Crystal & Symmetry & Theory & Result \\
\hline
Ni$_5$Ca & P6/mmm, hexagonal & DFT-PBEsol & cell volume per atom 13.2 Å3/atom \\
InHg$_2$AgSe$_4$ & I$\bar{4}$2m, tetragonal & DFT-HSE06 & computed direct band gap 0.36 eV \\
LiGe2N3 & Cmc21 & DFT-r2SCAN & D$_{calc}$ 4.86 g cm⁻³; decomposition energy (negative if stable) -120 meV/atom; atomization energy per atom 4.40 eV per atom \\
AlGeTe & R$\bar{3}$m, rhombohedral & optB86b-vdW & cell volume per atom 28.4 Å3/atom \\